Computed values

formula, space group, case, theory, electronic density of states near the Fermi level (within about 0.4 eV) [states/eV per atom]
rock salt scandium(III) nitride, -, "lead replacing scandium, 1/16 substitution", DFT (r2SCAN), 0.142
La₈As₃P₃N, "R3̄m, no. 166", "sulfur replacing phosphorus, 1/6 substitution", hybrid DFT (HSE06), 0.501